| crystal | system | theory | remark | initial-state Zn 1s binding-energy shift (relative to its element's mean in the defect-free film) [eV] | initial-state Zn 1s binding-energy shift (relative to the same atom without the defect) [eV] |
|---|---|---|---|---|---|
| a-InGaZnO₄ | Zn atom (bonded to 4 O; 3.84 Å from the defect) at interstitial H (charge +1; as a hydroxyl; nearest metals Zn at 2.5 Å, Zn at 2.5 Å, In at 2.6 Å, Zn at 2.7 Å and Ga at 3.1 Å) | r²SCAN | not checked against measurements; a learned potential made the glass; includes a lasting rearrangement of the glass; without the cell's charged background, about 0.2 eV higher per unit of positive charge; with the core hole its sign may differ | -0.10 | -0.13 |